First-principles data

[r²SCAN] sphalerite-type cadmium(II) selenide, sheared by +1.5% between the [001] and [110] axes: calculated lowest direct bandgap = 0.990 eV; vs expt.: unstrained CdSe (zincblende, F-43m): band gap = 1.7 eV (300 K)